hexagonal WSi2 in P6222, No. 180 by GW (G₀W₀@HSE06) → calculated minimum direct band gap 0.915 eV